Simulation summary

r²SCAN predicts that TiTa2GeC2 (P63/mmc) has an in-plane strain for the best match to a 4H-SiC(0001) substrate without symmetry breaking of 2.6 %, a minimum coincidence cell area A_min on 4H-SiC(0001) for a misfit of at most 2% of 107 Å², a misfit strain for the best simple symmetry-preserving match to 4H-SiC(0001) of 2.6 % and a lattice mismatch strain on 4H-SiC(0001) (best simple match) of 2.6 %.
r²SCAN predicts that CsK₂YNb₂O₈ (P3m1) has an in-plane strain for the best match to a 4H-SiC(0001) substrate without symmetry breaking of 0.8 %, a minimum coincidence cell area A_min on 4H-SiC(0001) for a misfit of at most 2% of 33 Å², a misfit strain for the best simple symmetry-preserving match to 4H-SiC(0001) of 0.8 % and a lattice mismatch strain on 4H-SiC(0001) (best simple match) of 0.8 %.